{"compound": "AlHg₂AgS₄", "space_group": "I-42m, tetragonal", "system": "Hg_Al defect, in the growth that favours it most", "method": "r²SCAN with HSE06 band edges", "formation energy with the Fermi level at midgap [eV]": 0.87}
{"compound": "AlCdAsSe", "space_group": "R3m, rhombohedral", "system": "C_As defect, in the growth that favours it most", "method": "r²SCAN+rVV10 with HSE06 band edges", "formation energy with the Fermi level at midgap [eV]": 2.01}
{"compound": "CsPbAsO4", "space_group": "P21/m", "system": "O vacancy, site 2e at 0.91 0.25 0.69, in the growth that favours it most", "method": "r²SCAN with HSE06 band edges", "remark": "further charges may be stable; From another starting structure this defect rearranged the whole cell, so a lower form exists, its energies are upper limits, and its levels may be wrong", "formation energy with the Fermi level at midgap [eV]": 0.19}
{"compound": "ScCuBaS₃", "space_group": "Cmcm, orthorhombic", "system": "Sc_Cu defect, in the growth that favours it most", "method": "r²SCAN with HSE06 band edges", "remark": "further charges may be stable", "formation energy with the Fermi level at midgap [eV]": 1.23}
{"compound": "lanthanum disilicate", "space_group": "C2/m, monoclinic", "system": "Oᵢ defect, in the growth that favours it most", "method": "r²SCAN with HSE06 band edges", "formation energy with the Fermi level at midgap [eV]": 1.67}
{"compound": "ullmannite-type IrSbSe", "system": "V_Sb defect, in the growth that favours it most", "method": "r²SCAN with HSE06 band edges", "remark": "further charges may be stable", "formation energy with the Fermi level at midgap [eV]": 3.67}
{"compound": "alumotantite (aluminium tantalate)", "system": "F_O defect, site 8d at 0.23 0.19 0.08, in the growth that favours it most", "method": "r²SCAN with HSE06 band edges", "remark": "further charges may be stable", "formation energy with the Fermi level at midgap [eV]": -1.05}
{"compound": "Mg2GaSbN4", "space_group": "Pmn21", "system": "Li on Mg's site, in equilibrium with the phases into which the crystal would decompose", "method": "r²SCAN with HSE06 band edges", "remark": "further charges may be stable", "formation energy with the Fermi level at midgap [eV]": 1.99}
{"compound": "ZnMg₂O₃", "space_group": "Cmc2₁, orthorhombic", "system": "Li_Mg defect, in the growth that favours it most", "method": "r²SCAN with HSE06 band edges", "remark": "further charges may be stable", "formation energy with the Fermi level at midgap [eV]": 0.68}
{"compound": "In₄CdAs₄Se", "space_group": "R3m, rhombohedral", "system": "Y_Cd defect, in the growth that favours it most", "method": "r²SCAN+rVV10 with HSE06 band edges", "formation energy with the Fermi level at midgap [eV]": 0.88}
{"compound": "AgMg2InS4", "space_group": "I-42m", "system": "F on S's site, in the growth that favours it most", "method": "r²SCAN with HSE06 band edges", "remark": "further charges may be stable", "formation energy with the Fermi level at midgap [eV]": 1.62}
{"compound": "BaCa(CO3)2", "space_group": "P321", "system": "N on O's site, site 6g at 0.19 0.51 0.64, in the growth that favours it most", "method": "r²SCAN with HSE06 band edges", "remark": "further charges may be stable", "formation energy with the Fermi level at midgap [eV]": 2.31}